DFT results

- Sr3Ti2SnO9 (P-3m1): HSE06 hybrid DFT enthalpy of formation -2.93 eV atom⁻¹
- Cu2HgSe4Ti (I-42m, tetragonal): r2SCAN meta-GGA enthalpy of formation -0.58 eV atom⁻¹
- tellurium dioxide (Pmc21, orthorhombic): DFT-LDA (remark: doubtful: it includes the strain energy of another functional's geometry) enthalpy of formation -1.16 eV atom⁻¹ [measured: TeO2 (P41212): formation enthalpy -1.11 eV/atom (298 K)]
- AuIrPtTi (Pmmm, orthorhombic): PET-OMat-S (machine-learned potential) enthalpy of formation -0.54 eV atom⁻¹
- CoMoF6 (R-3): DFT-LDA (remark: not the ground state; doubtful: it relaxed to a cell whose proportions differ from the given one's by over 8%) enthalpy of formation -2.52 eV atom⁻¹
- MgO6Sc2Si (R-3, rhombohedral): SCAN+rVV10 enthalpy of formation -3.45 eV atom⁻¹
- O6PbPdPt2 (Cmmm, orthorhombic): optB88-vdW enthalpy of formation -0.87 eV atom⁻¹
- C6Hf4NbTa (C2/m, monoclinic): r2SCAN meta-GGA enthalpy of formation -1.03 eV atom⁻¹
- CoMn3Rh2Ti6 (I4mm, tetragonal): r2SCAN meta-GGA enthalpy of formation -0.47 eV atom⁻¹
- Ba2O6SrW (Fm-3m, cubic): SCAN+rVV10 enthalpy of formation -3.05 eV atom⁻¹
- anti-CdI2-type ditungsten carbide: RPA@r2SCAN enthalpy of formation 0.02 eV atom⁻¹ [measured: formation enthalpy -26.4 kJ/mol (298 K)]
- K2Pb2S3 (C2/m, monoclinic): r2SCAN meta-GGA enthalpy of formation -0.94 eV atom⁻¹